Computed values

NbV2C (#63), (010)-oriented surface, film thickness 8.8 Å | vdW-DF3-opt1 (remark: doubtful: it includes the strain energy of another functional's geometry) | surface energy: 3.16 J/m2